Calculated properties

## CeSeH (space group P63/mmc), I at the Se position, site fraction 1/8
HSE06 results
net spin moment of the cell: 8.884 μB
largest spin moment on one atom: 0.940 μB

## CaMn2NAs (space group Cmcm), neutral Mn-on-As antisite defect, 30-atom supercell
LDA results
remark: doubtful: the moment doesn't fit the electron count, so bands are partly filled on this k-mesh
net spin moment of the cell: 5.428 μB
largest spin moment on one atom: 3.556 μB

## trirutile-type MgTa2O6, Mo at the Mg position, site fraction 1/4
r2SCAN+rVV10 results
net spin moment of the cell: 2 μB

## scandium hafnium titanium oxide (Sc4HfTiO10) (space group Cm), neutral Ti-on-Sc antisite defect (site 2 of 4), 48-atom supercell
BEEF-vdW results
net spin moment of the cell: 0.998 μB
largest spin moment on one atom: 0.502 μB

## BeAl2Te4 (space group I-4), neutral Al vacancy (site 2 of 2), 35-atom cell
AM05 results
net spin moment of the cell: 0.997 μB
largest spin moment on one atom: 0.115 μB

## α-NiMoO4 (space group C2/m), In at the Ni position (site 2 of 2), site fraction 1/4
PBEsol results
net spin moment of the cell: 5 μB
largest spin moment on one atom: 1.450 μB

## CoBiAsO5 (space group P-1), neutral Co-on-As antisite defect, 32-atom supercell
r2SCAN+rVV10 results
net spin moment of the cell: 18 μB
largest spin moment on one atom: 2.925 μB

## layered perovskite K2ZnF4, neutral vacant Zn site, 35-atom supercell
PBEsol results
net spin moment of the cell: 2 μB
largest spin moment on one atom: 0.144 μB

## USbTe (space group P4/nmm), neutral Sb vacancy, 24-atom cell
BEEF-vdW results
remark: doubtful
net spin moment of the cell: 22.11 μB

## intermetallic K2NaBi (space group P63/mmc), neutral vacant K site, 32-atom supercell
r2SCAN+rVV10 results
remark: doubtful: the moment doesn't fit the electron count, so bands are partly filled on this k-mesh
net spin moment of the cell: 0.705 μB
largest spin moment on one atom: 0.102 μB

## NaUO4 (space group R-3m), neutral O vacancy (4-fold site), 24-atom cell
PBEsol results
net spin moment of the cell: 1.976 μB
largest spin moment on one atom: 0.242 μB

## Ag2SiS3 (space group Cc), Pt at the Ag position (site 1 of 2), site fraction 1/12
rev-vdW-DF2 results
net spin moment of the cell: 0.999 μB
largest spin moment on one atom: 0.371 μB

## cesium magnesium silver sulfide (CsMgAgS2) (space group Cmme), neutral vacant Mg site, 30-atom supercell
HSE06 results
remark: doubtful
net spin moment of the cell: 2 μB

## Rb2CdNiF6 (space group Fm-3m), neutral F vacancy, 30-atom cell
r2SCAN+rVV10 results
remark: not the ground state
net spin moment of the cell: 5 μB
largest spin moment on one atom: 1.743 μB

## Ruddlesden-Popper Sr2TiO4 (space group I4/mmm), Ce at the Sr position, site fraction 1/10
HSE06 results
remark: doubtful
net spin moment of the cell: 1.5 μB
largest spin moment on one atom: 0.961 μB

## BaMnS2O8 (space group P321), neutral Li interstitial, 36-atom supercell
r²SCAN results
net spin moment of the cell: 14.07 μB
largest spin moment on one atom: 4.188 μB